Simulation summary

Task: estimate the r²SCAN+SOC result for electrons in InSe2 (space group C2/m) (remark: The undoped crystal's own electrons and holes change the coefficient by 10 μV/K or more up to 10¹⁸ per cm³ at 600 K and up to 10¹⁹ at 900 K, and the second set's often at heavier doping and lower temperature too. Those values hang on the gap, and on giving electrons and holes the same relaxation time. r2SCAN usually makes a gap too narrow. HSE06 gives these bands a gap of 0.87 eV).
Answer: Seebeck coefficient S at T = 600 K and doping concentration 1e+18 cm⁻³ -394 μV K⁻¹, Seebeck coefficient S at T = 600 K and doping concentration 1e+19 cm⁻³ -238 μV K⁻¹, Seebeck coefficient S at T = 600 K and doping concentration 1e+20 cm⁻³ -147 μV K⁻¹ and Seebeck coefficient S at T = 600 K and doping concentration 1e+21 cm⁻³ -80 μV K⁻¹

Task: estimate the HSE06+SOC result for free carriers (electrons) in Mg2Si (space group No. 225).
Answer: Seebeck coefficient S at T = 600 K and doping concentration 1e+18 cm⁻³ -438 μV K⁻¹, Seebeck coefficient S at T = 600 K and doping concentration 1e+19 cm⁻³ -343 μV K⁻¹, Seebeck coefficient S at T = 600 K and doping concentration 1e+20 cm⁻³ -174 μV K⁻¹ and Seebeck coefficient S at T = 600 K and doping concentration 1e+21 cm⁻³ -77 μV K⁻¹

Q: What does r²SCAN+SOC give for holes in CaPbO3 (space group Pnma) (remark: The undoped crystal's own electrons and holes change the coefficient by 10 μV/K or more up to 10¹⁸ per cm³ at 900 K, and the second set's often at heavier doping and lower temperature too. Those values hang on the gap, and on giving electrons and holes the same relaxation time. r2SCAN usually makes a gap too narrow. HSE06 gives these bands a gap of 1.70 eV)?
A: The Seebeck coefficient S at T = 600 K and doping concentration 1e+18 cm⁻³ is 754 μV K⁻¹, the Seebeck coefficient S at T = 600 K and doping concentration 1e+19 cm⁻³ is 556 μV K⁻¹, the Seebeck coefficient S at T = 600 K and doping concentration 1e+20 cm⁻³ is 360 μV K⁻¹ and the Seebeck coefficient S at T = 600 K and doping concentration 1e+21 cm⁻³ is 175 μV K⁻¹.

Task: estimate the HSE06+SOC result for electrons in Ba3Ta2O8 (space group R-3m).
Answer: Seebeck coefficient S at T = 600 K and doping concentration 1e+18 cm⁻³ -477 μV K⁻¹, Seebeck coefficient S at T = 600 K and doping concentration 1e+19 cm⁻³ -282 μV K⁻¹ and Seebeck coefficient S at T = 600 K and doping concentration 1e+20 cm⁻³ -113 μV K⁻¹

Q: What does r²SCAN+SOC give for free carriers (electrons) in PtAlTaO6 (space group No. 102)?
A: The Seebeck coefficient S at T = 600 K and doping concentration 1e+18 cm⁻³ is -549 μV K⁻¹, the Seebeck coefficient S at T = 600 K and doping concentration 1e+19 cm⁻³ is -354 μV K⁻¹, the Seebeck coefficient S at T = 600 K and doping concentration 1e+20 cm⁻³ is -187 μV K⁻¹ and the Seebeck coefficient S at T = 600 K and doping concentration 1e+21 cm⁻³ is -123 μV K⁻¹.

Task: estimate the r²SCAN+SOC result for holes in BiSbTe (space group Pnma) (remark: The undoped crystal's own electrons and holes change the coefficient by 10 μV/K or more up to 10²⁰ per cm³ at 300 K, up to 10²⁰ at 600 K and up to 10²¹ at 900 K, and the second set's often at heavier doping and lower temperature too. Those values, of which some even have their sign reversed, hang on the overlap, and on giving electrons and holes the same relaxation time. r2SCAN can close a real gap. HSE06 gives these bands no gap).
Answer: Seebeck coefficient S at T = 600 K and doping concentration 1e+18 cm⁻³ -21 μV K⁻¹, Seebeck coefficient S at T = 600 K and doping concentration 1e+19 cm⁻³ -17 μV K⁻¹, Seebeck coefficient S at T = 600 K and doping concentration 1e+20 cm⁻³ 16 μV K⁻¹ and Seebeck coefficient S at T = 600 K and doping concentration 1e+21 cm⁻³ 45 μV K⁻¹

Q: What does r²SCAN+SOC give for hole transport in ZnGe(PO4)2 (space group No. 12)?
A: The Seebeck coefficient S at T = 600 K and doping concentration 1e+18 cm⁻³ is 663 μV K⁻¹, the Seebeck coefficient S at T = 600 K and doping concentration 1e+19 cm⁻³ is 465 μV K⁻¹, the Seebeck coefficient S at T = 600 K and doping concentration 1e+20 cm⁻³ is 271 μV K⁻¹ and the Seebeck coefficient S at T = 600 K and doping concentration 1e+21 cm⁻³ is 107 μV K⁻¹.

Q: What does HSE06+SOC give for hole transport in HfCoAs (space group No. 62)?
A: The Seebeck coefficient S at T = 600 K and doping concentration 1e+18 cm⁻³ is -47 μV K⁻¹, the Seebeck coefficient S at T = 600 K and doping concentration 1e+19 cm⁻³ is -45 μV K⁻¹, the Seebeck coefficient S at T = 600 K and doping concentration 1e+20 cm⁻³ is -29 μV K⁻¹ and the Seebeck coefficient S at T = 600 K and doping concentration 1e+21 cm⁻³ is 78 μV K⁻¹.